compound, symmetry, functional, formation energy [eV/atom]
W6Os7, "R-3m, #166", PET-OMat-S (machine-learned potential), 0.20